Within rev-vdW-DF2, the dissociation of TaBr2* into TaBr* and Br* on N-terminated ε-TaN(10-11) (remark: this method puts whole depositions too far uphill) is found to have a reaction energy (each species adsorbed separately) of -0.38 eV.

Within optB88-vdW//rev-vdW-DF2, SiClCH3(ads) → CH3(ads) + SiCl(ads) on NbSi2(10-12) with Si termination (remark: not checked against measurements) is found to have a reaction energy (each species adsorbed separately) of -0.42 eV.

Within RPBE//r2SCAN+rVV10, the reaction Et2S → C2H5S* + C2H5* (Et2S = diethyl sulfide) on clean W(110) (lateral cell area: 1.13 nm²) (remark: not checked against measurements) is found to have a reaction energy (from the separated reactants to the adsorbed products) of -1.86 eV.

SiClF3(ads) → SiClF2(ads) + F(ads) on Si-terminated TaSi2(10-12) was studied in optB88-vdW//rev-vdW-DF2 (remark: not checked against measurements), where its reaction energy (each species adsorbed separately) equals -0.30 eV.

Within RPBE//rev-vdW-DF2, the reaction RuCp2* → Ru(Cp)* + (Cp)* on Ru(10-15) (remark: this method puts whole depositions too far uphill) is found to have a reaction energy (each species adsorbed separately) of -2.12 eV.

Within r2SCAN+rVV10, the reaction [C4H7O2]* + MoO2Cl2 → Cl* + [C4H7O2]MoO2Cl at a full inhibitor layer of butanoic acid (bound by nPrCOOH + OH* → C4H7O2* + H2O; 3.4 per nm²), less one molecule per cell, on amorphous SiO2 with 4.1×10¹⁴ OH/cm² (lateral cell area: 1.45 nm²) (remark: not checked against measurements; one patch of a glass that a learned potential made; the separated products may be too high; the slab has a lower form) is found to have a reaction energy (from the separated reactants to the separated products) of 0.71 eV.

The reaction SiH3* → SiH* + H2(g) (elimination from an adsorbed fragment; the group's H leaves with one of its own H atoms) at two bonded surface atoms (Ge-SiH3 and Ge-H) on Si(110) surface with its remaining dangling bonds terminated by H (1.25 nm² slab cell) was studied in HSE06-D3(BJ)//r2SCAN+rVV10 (remark: not checked against measurements), where its reaction energy (to the separated products) equals 2.06 eV, its reaction energy (to the adsorbed products, before desorption) equals 1.96 eV and its desorption energy of the gaseous product equals 0.10 eV.

Within rev-vdW-DF2, the surface reaction CH3C* → CH2C* + H* on the Al-terminated γ-TiAl(110) surface (remark: not checked against measurements) is found to have a reaction energy (each species adsorbed separately) of 0.00 eV.

Within r2SCAN+rVV10//rev-vdW-DF2, the reaction SiH2OH* → SiHOH* + H* on Mo(321) (remark: not checked against measurements) is found to have a reaction energy (each species adsorbed separately) of -0.44 eV.

CH3CH2CH* → CH3CH2C* + H* on the Al-terminated θ-CuAl2(001) surface was studied in r2SCAN+rVV10//rev-vdW-DF2 (remark: not checked against measurements), where its reaction energy (each species adsorbed separately) equals 0.57 eV.

Within rev-vdW-DF2//r2SCAN+rVV10, the reaction Ru(dmbd)(CO)3 → Ru(dmbd)(CO)2* + CO* (Ru(dmbd)(CO)3 = tricarbonyl(2,3-dimethylbutadiene)ruthenium) at a full inhibitor layer of butanethiol (bound by BuSH → C4H9S* + ½ H2; 6.1 per nm²), less one molecule per cell, on clean Cu(111) (lateral cell area: 1.48 nm²) (remark: not checked against measurements; the inhibitors move aside, over an unknown barrier) is found to have a reaction energy (from the separated reactants to the adsorbed products) of 1.11 eV.

The reaction O-H* + Ti(NMe2)4 → O-Ti(NMe2)3* + HNMe2 (first ligand exchange) on anatase TiO2(001) ALD starting surface with 4.7 terminal hydroxyls (OH) per nm² (1.28 nm² slab cell) was studied in r2SCAN+rVV10 (remark: not checked against measurements), where its reaction energy (from the separated reactants to the separated products) equals -1.34 eV, its reaction energy (from the separated reactants to the separated products, at the best site found) equals -1.63 eV, its reaction energy (from the separated reactants to the adsorbed products, before desorption) equals -2.03 eV and its desorption energy of the gaseous product equals 0.69 eV.

the reaction CHNH* → CNH* + H* on Ir(111) was studied in RPBE//rev-vdW-DF2 (remark: not checked against measurements), where its reaction energy (each species adsorbed separately) equals -0.06 eV.

The reaction Ru(tmm)(CO)3 → Ru(tmm)(CO)2* + CO (Ru(tmm)(CO)3 = tricarbonyl(trimethylenemethane)ruthenium) at a full inhibitor layer of acetylacetone (enol) (bound by Hacac + OH* → C5H7O2* + H2O; 3.6 per nm²), less one molecule per cell, on amorphous Al2O3 with 7.2 OH per nm² (1.11 nm² cell) was studied in optB88-vdW//r2SCAN+rVV10 (remark: not checked against measurements; one patch of a glass that a learned potential made; the slab has a lower form), where its reaction energy (from the separated reactants to the adsorbed products) equals 1.28 eV and its reaction energy (from the separated reactants to the separated products) equals 1.41 eV.

the surface reaction cyclo[C(CH2CH3)(O)CHCHCHCH](ads) → EtCp(ads) + O(ads) on Co(0001) was studied in RPBE//rev-vdW-DF2 (remark: not checked against measurements), where its reaction energy (each species adsorbed separately) equals -1.05 eV.

The reaction HfCl4 → HfCl3* + Cl* on (0001) surface of wurtzite CoO bearing 5.7 bridging OH groups per square nanometre, representing cobalt native oxide (lateral cell area: 1.40 nm²) was studied in HSE06-D3(BJ)//r2SCAN+rVV10 (remark: not checked against measurements), where its reaction energy (from the separated reactants to the adsorbed products, with the surface annealed) equals -3.79 eV.

Within ωB97M-V//r2SCAN+rVV10, the reaction Mo(cht)(CO)3 → Mo(cht)(CO)2* + CO (Mo(cht)(CO)3 = tricarbonyl(cycloheptatriene)molybdenum) at a full inhibitor layer of butanal (bound by butanal → C4H8O*; 0.9 per nm²) on amorphous Si3N4 with 4.3×10¹⁴ cm⁻² NH2 and 4.3×10¹⁴ cm⁻² NH (lateral cell area: 1.16 nm²) (remark: not checked against measurements; its edge-sharing tetrahedra may be unusually reactive; one patch of a glass that a learned potential made; the slab has a lower form) is found to have a reaction energy (from the separated reactants to the adsorbed products) of -0.43 eV and a reaction energy (from the separated reactants to the separated products) of -0.18 eV.

RhO(CH2CHCH2)(a) → Rh(CH2CHCH2)(a) + O(a) on the Rh(211) facet was studied in rev-vdW-DF2 (remark: this method puts whole depositions too far uphill), where its reaction energy (each species adsorbed separately) equals -0.12 eV.

SiClF2(ads) → SiF2(ads) + Cl(ads) on Si-terminated Mo5Si3(110) was studied in RPBE//rev-vdW-DF2 (remark: not checked against measurements), where its reaction energy (each species adsorbed separately) equals -0.60 eV.

The reaction B-C + H2O → B-OH + H-C of one molecule with one B-C bond in non-crystalline SiBCN with 8 atom % H (represented by Si28B24N54C8H10) (minimum over the sampled bonds of this type) was studied in r2SCAN on r2SCAN+rVV10 geometries (remark: the same calculation in r2SCAN+rVV10 missed its lab check on reaction energies; the glass is a bond-switching model; this glass's gap and easiest reactions may be those of defects), where its reaction energy (from the free gas and the empty glass, negative if favourable) equals -2.33 eV.

Within rev-vdW-DF2, the reaction SiCl* + H* → HCl* + Si* on Si-terminated hexagonal MoSi2(10-11) (remark: not checked against measurements) is found to have a reaction energy (each species adsorbed separately) of 1.31 eV.

the reaction TiCp2* + H* → Ti(Cp)* + CpH* on Si-terminated C54-TiSi2(111) was studied in r2SCAN+rVV10//rev-vdW-DF2 (remark: this method puts whole depositions too far uphill), where its reaction energy (each species adsorbed separately) equals -0.42 eV.

Within rev-vdW-DF2, the reaction Al(N(CH3)2)3* → Al(N(CH3)2)2* + N(CH3)2* on Al-terminated Al3Ti(110) (remark: this method puts whole depositions too far uphill) is found to have a reaction energy (each species adsorbed separately) of -0.44 eV.

Within rev-vdW-DF2, the CH3CHCH2* → CH3CHCH* + H* step on the Si-terminated PtSi(011) slab (axes b < a < c) (remark: not checked against measurements) is found to have a reaction energy (each species adsorbed separately) of 0.25 eV.